Simulation summary

ZnAl2HfN4 (space group Pm) | DFT-r2SCAN | me*: 0.33 m0
Hf3In2 (space group R-3m), P = 2 GPa | DFT-r2SCAN | density of states N(E) averaged over approximately EF ± 0.2 eV: 0.867 states/eV per atom
NbNi (space group Pmma), under uniaxial strain of +2.4% in the [001] direction | DFT-r2SCAN | density of states N(E) averaged over approximately EF ± 0.2 eV: 1.015 states/eV per atom | Fermi velocity averaged over the Fermi surface: 3.135 10⁵ m/s | uniaxial stress (+ tensile, − compressive): 4.227 GPa
RhNiCu3Al5 (space group P4mm), +1% biaxial strain in the (100) plane | DFT-HSE06 | density of states N(E) averaged over approximately EF ± 0.2 eV: 0.231 states/eV per atom | average in-plane stress (tensile positive): 0.882 GPa
MgGaF5 (space group C2/c) | DFT-HSE06 | shortest F–neighbor distance in the first coordination shell: 1.825 Å | first-shell F bond distance (max.): 2.064 Å
MgCdC2N4 (space group R-3m), fixed MgZnC2N4 cell | DFT-PBEsol | computed Eg (direct): 3.140 eV
Co2Se (space group Cmcm), fixed Co2Te cell | r2SCAN+rVV10 | density of states N(E) averaged over approximately EF ± 0.2 eV: 0.805 states/eV per atom | spin polarisation in the vicinity of the Fermi level: -41.47 % | highest spin magnetic moment among all atomic sites: 1.835 μB
MoNi7 (space group Fm-3m) | DFT-PBEsol | wavenumber of the lowest-lying optical phonon at the Brillouin zone centre (negative if imaginary): 115.5 cm⁻¹
Pb2Sn2Se3Te (space group Amm2) | rVV10 | volume: 30.3 A^3/atom
Li2AlGaSe4 (space group I-4) | DFT-PBEsol | bulk elastic modulus: 39 GPa
Ti2PtNiSi2 (space group R3m) | SCAN+rVV10 | me*: 2.89 m0
Ti2Fe2RhPdAl2 (space group P-4m2) | PET-OMat-S (machine-learned potential) | volume: 13.5 A^3/atom
Pb2ZnS2Se (space group Cmc21) | MS0 (remark: doubtful: it includes the strain energy of another functional's geometry) | enthalpy of formation: -0.47 eV per atom
SrCaMg2Ag4 (space group Pmm2), under biaxial strain of -1.2% in the (010) plane | DFT-r2SCAN | first-shell Ca bond distance (max.): 3.861 Å | (010) out-of-plane strain: 1.235 %
MgSc3O (space group Pm-3m) | optB86b-vdW (remark: doubtful: it includes the strain energy of another functional's geometry) | enthalpy of formation: -1.34 eV per atom
FePt9Cu2 (space group P4/mmm) | DFT-r2SCAN | density of states N(E) averaged over approximately EF ± 0.4 eV: 0.783 states/eV per atom | spin polarisation in the vicinity of the Fermi level: -10.11 % | highest spin magnetic moment among all atomic sites: 3.476 μB